Calculations on an O atom (bonded to 2 In and 3 Zn; 3.42 Å from the defect) at an O vacancy (charge 0; the missing O was bonded to 1 In, 1 Ga and 1 Zn; nearest metals Ga at 1.5 Å, Zn at 1.7 Å, In at 2.1 Å, Ga at 2.8 Å and Ga at 3.3 Å) in low-density amorphous InGaZnO4 (5.53 g/cm³) with HSE06 on r2SCAN geometries (remark: such values missed their lab check; a learned potential made the glass) yield a quadrupole coupling C_Q of ¹⁷O of -1.59 MHz.